Ti(N(CH3)2)2Cp adsorbed on Si-terminated C54-TiSi2(111); rev-vdW-DF2; nearest-neighbor distance from adsorbate Ti to surface Ti: 2.78 Å; shortest Ti–Si bond length between adsorbate and surface: 2.87 Å; shortest N–Si bond length between adsorbate and surface: 1.88 Å; maximum Ti-N bond length within the adsorbate: 2.30 Å; maximum C-N bond length within the adsorbate: 1.48 Å; maximum Ti-C bond length within the adsorbate: 2.42 Å
θ-Al2O3 (C2/m), F on O's site, charge 0, spin 1/2, on the O site with 3 Al at a mean 1.79 Å, about Cs symmetry, nucleus: Al with 6 O at 1.84 to 2.01 Å, 3.23 Å from the atom with the most spin, mean of 2 alike; PBEsol on HSE06 geometries (remark: this charge is never the stable one); ∫(ρ↑ − ρ↓) dV over the atom's Voronoi cell: 0.007 electrons
low-density amorphous structure of InGaZnO₄ at 5.24 grams per cubic centimetre, O atom (bonded to 3 Ga at 1.85 to 1.91 Å), pristine, quenched model 7; HSE06 on r2SCAN geometries (remark: such values missed their lab check; a learned potential made the glass); nuclear quadrupole coupling constant C_Q of ¹⁷O: 6.63 MHz
gas-phase reaction Al(CH3CH(CH2)CH3)2(hfac) → AlH(CH3CH(CH2)CH3)(hfac) + CH3C(CH2)CH3, hfac: hexafluoroacetylacetonate; PBE0-D3(BJ) (remark: the same calculation in ωB97M-V missed its lab check on main-group barriers); activation enthalpy at 298 K (one step): 178.9 kJ/mol; activation entropy at 298 K and 1 bar (one step): -8 J/(mol K)
polar orthorhombic (Pca21) HfO2 with Al on 12.5% of the cation sites and compensating vacancies on 3.12% of the O sites, (001) film at +2% biaxial strain, one quasi-random Hf28Al4O62 cell; r2SCAN+rVV10 (remark: a more distorted form of the stress-free polar phase is lower); mean atomic charge of Al from Bader analysis: 2.58 e; mean atomic charge of Hf from Bader analysis: 2.73 e; mean atomic charge of O from Bader analysis: -1.40 e
HfO2 (Pca21), Sn migration by the interstitial mechanism, path: the lowest for long-range travel along one line, charge 0; DFT-PBEsol (remark: a rival form or path lies close; not checked against measurements); ΔVm (> 0 if the migration barrier rises under compression): -2.5 Å3; strain derivative of the migration barrier for biaxial strain in the (001) plane (tensile positive): 38 meV/%; strain derivative of the migration barrier for uniaxial stress along [100] (tensile strain positive): -16 meV/%
a-Y₂Si₂O₇, reaction Si-O + H2O → Si-OH + H-O of one molecule with one Si-O bond, lowest among the bonds of this kind examined; PBE0-D3(BJ) on r2SCAN+rVV10 geometries (remark: the same calculation in r2SCAN+rVV10 missed its lab check on reaction energies; a learned potential made the glass; the search is unsure in glasses with a metal); reaction energy relative to the gas-phase molecule and the pristine glass (negative = exothermic): -0.96 eV
the gas-phase reaction Si(CH3)3(NHSi(CH3)3) + Si(OH)2(OSiH3)2 → Si(CH3)3(OSi(OH)(OSiH3)2) + Si(CH3)3(NH2), second reactant: a molecular model of a geminal silanol; surface modeled: silica; ωB97M-V//ωB97X-D3(BJ) (remark: not checked against measurements); activation enthalpy at 298 K relative to the separated reactants on the singlet surface: 51.8 kJ/mol
Sr₄In₂N (I4₁/amd), r2SCAN-relaxed structure; r2SCAN with spin–orbit coupling; (ρ₀λ)_a, constant mean free path: 30.4 ×10⁻¹⁶ Ω m²; c-axis ρ₀λ figure of merit in the constant-mean-free-path approximation: 179 ×10⁻¹⁶ Ω m²; resistivity × mean free path (constant MFP, based on direction-averaged conductivity): 42.0 ×10⁻¹⁶ Ω m²
amorphous In-Ga-Zn oxide (In:Ga:Zn = 2:1:1), O atom (bonded to 2 In and 1 Ga; 3.18 Å from the defect) at an O vacancy (charge 0; the missing O was bonded to 2 Ga and 1 Zn; nearest metals Ga at 1.4 Å, Ga at 1.5 Å, Zn at 2.1 Å, Ga at 2.8 Å and Ga at 3.7 Å); DFT-r2SCAN (remark: such values missed their lab check; a learned potential made the glass); nuclear quadrupole coupling constant C_Q of ¹⁷O: -4.52 MHz; η (EFG): 0.80
Mg + Ag system (two neutral atoms in free space), lowest potential curve found, separated-atom asymptote set to zero; scalar-relativistic CCSD(T) (remark: not checked against measurements); pair interaction energy at an interatomic distance of 0.5 Å: 1087.3 eV; pair interaction energy at an interatomic distance of 0.6 Å: 618.8 eV; pair interaction energy at an interatomic distance of 0.7 Å: 374.5 eV; pair interaction energy at an interatomic distance of 0.8 Å: 237.1 eV; pair interaction energy at an interatomic distance of 0.9 Å: 153.8 eV; pair interaction energy at an interatomic distance of 1 Å: 99.01 eV
clean monoclinic WO₃(001), ordered monolayer of the thiol C4H10S (R-SH → RS* + H*, R = butyl, H* on a surface anion), areal density 3.69 nm⁻², 2-molecule supercell; rev-vdW-DF2 (remark: protons moved, so the layer isn't quite the equation's product); n(gauche) for the tail bonds: 0 per cell; mean number of adsorbate–substrate bonds: 1 per molecule; mean bond length between adsorbate S and surface W: 2.82 Å